We ran r2SCAN+U on monoclinic Ba$_{3}$Cr$_{2}$O$_{8}$ (space group C2) and found that its ⟨V$_{Bader}$⟩(Ba) is 22.9 Å³, its ⟨V$_{Bader}$⟩(Cr) is 7.5 Å³ and its ⟨V$_{Bader}$⟩(O) is 15.0 Å³. We ran DFT-r2SCAN on tetragonal Sc$_{5}$ZrPt$_{4}$ (space group P4/mmm) and found that its Re ε$_{r}$ at 633 nm wavelength is -9.1 and its ε$_{2}$ at 633 nm is 11.